First-principles data

1. an O vacancy near the interface of amorphous HfO2 on amorphous Al2O3, 4.1 Å into the amorphous Al2O3 from interface 1, at a site bonded to 3 Al: TASK (remark: one site in one model; a nearby site is lower; a lower state of another sort isn't counted; a lower structure may be missing; the same calculation in HSE06 missed its lab check) (+2/0) charge transition level above the VBM of amorphous HfO2 3.62 eV
2. an O vacancy with 2 N in place of 2 O beside it near the interface of amorphous HfO2 on amorphous SiO2, 0.3 Å into the amorphous HfO2 from interface 1: HISS (remark: one site in one model; includes a wider rearrangement of the stack; the same calculation in HSE06 missed its lab check) (0/-2) charge transition level above the VBM of amorphous HfO2 5.38 eV